Simulation summary

With r2SCAN, we obtain for CrB-type niobium monoboride (Cmcm, orthorhombic) a bulk modulus of 273 GPa.
Calculations on arsenic incorporated on the germanium sublattice in tetragonal Ge2Si3 (P4_12_12, tetragonal) with a hydrogen-like model (on r²SCAN+rVV10's band mass) (remark: a hydrogen-like estimate) yield a defect's donor level by HSE06, below the conduction-band bottom of 0.03 eV and a defect's deepest level by HSE06, from the nearer band edge of 0.03 eV.
Calculations on TlInW2O8 (P-3m1) with r²SCAN+rVV10 yield a bulk modulus of 44 GPa.
Calculations on Na2GeO3 (Cmc21) with HSE06 yield a theoretical band gap of 4.97 eV.
With r²SCAN+U, we obtain for monoclinic Co7Te3O20 (P2/m, monoclinic) a volume of 9.6 Å³/atom.
Calculations on TiAg2Au (P2/m) with r2SCAN yield a volume of 17.1 Å³/atom.
When BaTi(PO4)2 (phase not stated) is measured, the band gap is 3.8 eV (298 K). With HSE06, we obtain for BaTi(PO4)2 (C2/m) a theoretical band gap of 4.51 eV.
Calculations on Ba3La2Sc5O13 (P4/mmm) with r2SCAN yield a density of 5.47 g/cm³, an energy above competing phases of 9 meV/atom, a cohesive energy of 6.65 eV/atom and a states at Fermi level of 0.07 per eV per atom.
With the study of adsorption in HSE06 (starting from r²SCAN's structures), we obtain for tetragonal Ti3Al7(115) (P-4m2, tetragonal) an adsorption energy of H by HSE06 of -0.89 eV, an adsorption energy of N by HSE06 of -2.06 eV and an adsorption energy of H less that of N by HSE06 of 1.17 eV.
Calculations on tetragonal La2GeTe (P4_2/mmc, tetragonal) (face: (0 0 1)) with r²SCAN+rVV10 yield a mean surface energy of the equilibrium shape of 0.70 J/m², a share of the equilibrium shape on its main form of face of 55 %, a flatness of the equilibrium shape of 1, an elongation of the equilibrium shape of 1, a sphericity of the equilibrium shape of 0.83 and a formation energy of a 5 nm particle of -1.272 eV per atom.
Calculations on rhombohedral LiCd12Zn3HTe15(10-11) (R3m, rhombohedral) with r2SCAN (remark: perhaps lowered by a distortion) yield a surface energy of 0.23 J/m2.
With r2SCAN, we obtain for rhombohedral Nb12WC13 (R-3, rhombohedral) a volume of 11.2 Å³/atom.
With r2SCAN, we obtain for hexagonal Ni3AsTe2(0001) (P6_3/mmc, hexagonal) (slab: large) an adsorption energy of O by r2SCAN of 1.69 eV, an adsorption energy of OH by r2SCAN of 1.12 eV and an adsorption energy of O less that of OH by r2SCAN of 0.57 eV.
Calculations on orthorhombic Fe5Pd (Cmmm, orthorhombic) with r2SCAN yield a mean energy of a set of vacancies of 1.41 eV.
With r²SCAN+rVV10, we obtain for CuAlSiTe4 (Pc) a volume of 28.7 Å³/atom.
With RPBE, we obtain for the (10-10) surface of NiSn (P63/mmc) an adsorption energy of H by RPBE of -0.37 eV, an adsorption energy of Cl by RPBE of -0.68 eV and an adsorption energy of H less that of Cl by RPBE of 0.31 eV.
Calculations on cubic Mg3Co8Ni12B6 (Fm-3m, cubic) with r2SCAN (remark: the magnetic order is undecided) yield a net moment of 0.38 μB/atom.
Calculations on tetragonal WPd3 (I4/mmm, tetragonal) with r2SCAN yield a density of 14.14 g/cm³, an energy above competing phases of 96 meV/atom, a cohesive energy of 5.06 eV/atom and a states at Fermi level of 0.64 per eV per atom.
With r2SCAN, we obtain for triclinic Sr7Sn23Sb2O32(110) (P1, triclinic) a surface energy of 0.35 J/m2.
With r2SCAN, we obtain for tetragonal BaMgGe (P4/nmm, tetragonal) a bulk modulus of 35 GPa.
With r2SCAN, we obtain for interstitial H in TiNbMoN3 (R3c) a binding energy of one added H atom of -1.59 eV, a volume that one added H atom takes up of 2.7 Å³ and a change of the cell's net moment with one H atom added of 0.00 μB.
Calculations on TaW4Bi (P4/nmm) with r2SCAN yield an energy of formation of 0.07 eV/atom.
With PBEsol, we obtain for tetragonal LiHfCu2 (I-42m, tetragonal) a volume of 14.8 Å³/atom.
Calculations on rhombohedral Ca7Cd4Sb4Te5(0001) (R-3m, rhombohedral) with r²SCAN+rVV10 yield a surface energy of 0.59 J/m2.